Computed values

With PET-OMAD-S (machine-learned potential), we obtain for rhombohedral BiAlO3 (space group R3c) a bulk elastic modulus of 137 GPa.
Calculations on trigonal Al3PAs2 (space group P3m1, no. 156) (at a pressure of 1.5 GPa) with RS-DDH yield a calculated electronic band gap of 2.0 eV.
Calculations on monoclinic In2GaAlAs3P (space group Cm, no. 8) (ε_biax = +2% in the (001) plane) with MN15-L yield a calculated direct band gap of 1.200 eV.
With r2SCAN meta-GGA, we obtain for trigonal Cu2Zn3 (space group P-3m1, no. 164) a density of 7.587 g/cc, a mean NN distance of 2.451 Å, a lattice parameter a of 4.065 Å, a unit-cell parameter c of 4.943 Å and a first-shell ⟨d⟩ at the Zn site of 2.647 Å.